| crystal | space group | functional | result | measured |
|---|---|---|---|---|
| Rb2Sc6Se9 | P-31m | r2SCAN | theoretical density 4.28 g/cm³; energy relative to competing phases 10 meV/atom; atomization energy per atom 4.74 eV per atom; electronic density of states at the Fermi level N(E_F) 0.32 per eV per atom | - |
| Ti2O3 | C2/c | r²SCAN+U | theoretical density 4.40 g/cm³ | Ti2O3 (corundum type, R-3c): density = 4486 kg/m³ |
| ZnBe3Se4 | Pm | r²SCAN+rVV10 | theoretical density 4.61 g/cm³; energy relative to competing phases 29 meV/atom; atomization energy per atom 3.90 eV per atom | - |
| L12 PdCu3 | - | r2SCAN | theoretical density 9.96 g/cm³; energy relative to competing phases -11 meV/atom; atomization energy per atom 4.04 eV per atom; electronic density of states at the Fermi level N(E_F) 0.37 per eV per atom | - |
| Al3BN4 | Pmn21 | r2SCAN | theoretical density 3.35 g/cm³; energy relative to competing phases 172 meV/atom; atomization energy per atom 5.91 eV per atom | - |
| Li4ScCr3Si4O16 | P2 | r²SCAN+U | theoretical density 3.87 g/cm³; energy relative to competing phases 47 meV/atom | - |
| KV3Te3 | P-1 | r²SCAN+rVV10 | theoretical density 5.26 g/cm³; energy relative to competing phases 16 meV/atom; atomization energy per atom 4.01 eV per atom | - |
| LuNi3B2 | P6/mmm | r2SCAN | theoretical density 9.63 g/cm³; atomization energy per atom 5.61 eV per atom; electronic density of states at the Fermi level N(E_F) 0.626 per eV per atom | - |
| NaTaNb12O33 | Amm2 | r2SCAN | theoretical density 4.42 g/cm³; energy relative to competing phases 29 meV/atom; atomization energy per atom 6.69 eV per atom | - |
| Pd3Pb3Bi4 | I-43d | r²SCAN+rVV10 | theoretical density 11.59 g/cm³; energy relative to competing phases 61 meV/atom; atomization energy per atom 3.43 eV per atom; electronic density of states at the Fermi level N(E_F) 0.58 per eV per atom | - |
| Fe6CoAl | P4/mmm | r2SCAN | theoretical density 7.37 g/cm³; energy relative to competing phases 23 meV/atom; atomization energy per atom 4.68 eV per atom; electronic density of states at the Fermi level N(E_F) 0.39 per eV per atom | - |
| Hf2GeSeS4 | P21/m | r2SCAN | theoretical density 5.45 g/cm³; energy relative to competing phases 12 meV/atom; atomization energy per atom 5.28 eV per atom | - |
| TaW2C3 | P-62m | r2SCAN | theoretical density 15.06 g/cm³; energy relative to competing phases 159 meV/atom; atomization energy per atom 7.98 eV per atom; electronic density of states at the Fermi level N(E_F) 0.36 per eV per atom | - |
| TlZr4Te5 | P63/mmc | r²SCAN+rVV10 | theoretical density 7.68 g/cm³; energy relative to competing phases 10 meV/atom; atomization energy per atom 4.84 eV per atom; electronic density of states at the Fermi level N(E_F) 0.37 per eV per atom | - |
| W | - | r2SCAN | theoretical density 19.19 g/cm³; energy relative to competing phases -1 meV/atom; atomization energy per atom 7.97 eV per atom; electronic density of states at the Fermi level N(E_F) 0.38 per eV per atom | density = 19.3 g/cm³ (bcc, wire), cohesive energy = 8.9 eV per atom (bcc) |
| Rh2CuGa4 | R-3m | r2SCAN | theoretical density 8.88 g/cm³; energy relative to competing phases 52 meV/atom; atomization energy per atom 4.18 eV per atom; electronic density of states at the Fermi level N(E_F) 0.33 per eV per atom | - |
| Nb2S3 | P-6m2 | r2SCAN | theoretical density 5.07 g/cm³; energy relative to competing phases 120 meV/atom; atomization energy per atom 5.57 eV per atom; electronic density of states at the Fermi level N(E_F) 0.41 per eV per atom | Nb2S3 (phase not stated): density = 6 g/cm³ (x-ray) |
| Zr3In2C2 | R-3m | r2SCAN | theoretical density 7.00 g/cm³; atomization energy per atom 6.02 eV per atom; electronic density of states at the Fermi level N(E_F) 0.532 per eV per atom | - |
| TaNbS | P4/nmm | r2SCAN | theoretical density 9.79 g/cm³; energy relative to competing phases 9 meV/atom; atomization energy per atom 6.55 eV per atom; electronic density of states at the Fermi level N(E_F) 0.64 per eV per atom | - |
| ThCu6Ga6 | Immm | PBEsol | theoretical density 9.06 g/cm³; electronic density of states at the Fermi level N(E_F) 0.31 per eV per atom | - |
| NaLaCo2O5 | Pnma | r²SCAN+U | theoretical density 5.91 g/cm³; energy relative to competing phases 30 meV/atom | - |
| CaGd3Tb4N8 | I4/mmm | r2SCAN | theoretical density 8.66 g/cm³; energy relative to competing phases 33 meV/atom; electronic density of states at the Fermi level N(E_F) 0.28 per eV per atom | - |
| Ni11CuSn2Te4 | P4mm | PBEsol | theoretical density 8.96 g/cm³; energy relative to competing phases 20 meV/atom; electronic density of states at the Fermi level N(E_F) 0.65 per eV per atom | - |
| SrB2C2 | P4/mbm | r2SCAN | theoretical density 3.72 g/cm³; energy relative to competing phases 12 meV/atom; atomization energy per atom 6.25 eV per atom; electronic density of states at the Fermi level N(E_F) 0.08 per eV per atom | - |
| Na3NiAg2Sn3 | P-62m | r2SCAN | theoretical density 5.94 g/cm³; energy relative to competing phases 64 meV/atom; atomization energy per atom 2.72 eV per atom; electronic density of states at the Fermi level N(E_F) 0.22 per eV per atom | - |
| Nb2CBi | P-3m1 | r2SCAN | theoretical density 9.27 g/cm³; energy relative to competing phases 60 meV/atom; atomization energy per atom 6.07 eV per atom; electronic density of states at the Fermi level N(E_F) 0.44 per eV per atom | - |
| Y2ZnSe4 | P63mc | r2SCAN | theoretical density 4.89 g/cm³; energy relative to competing phases 39 meV/atom; atomization energy per atom 4.61 eV per atom | - |
| Ac2MgSiO6 | Fm-3m | r2SCAN | theoretical density 8.57 g/cm³; energy relative to competing phases 37 meV/atom; atomization energy per atom 6.48 eV per atom | - |
| CsPb26Se26F | Fm-3m | HSEsol | theoretical density 8.23 g/cm³; energy relative to competing phases 22 meV/atom | - |
| HfMo6S14Cl12 | P-3m1 | r²SCAN+D4 | theoretical density 3.40 g/cm³; energy relative to competing phases -2 meV/atom | - |
| Co3IrPd4 | R-3m | r2SCAN | theoretical density 12.22 g/cm³; energy relative to competing phases 38 meV/atom; atomization energy per atom 4.69 eV per atom; electronic density of states at the Fermi level N(E_F) 0.73 per eV per atom | - |
| CuBS2 | P41212 | r2SCAN | theoretical density 3.89 g/cm³; atomization energy per atom 4.34 eV per atom | - |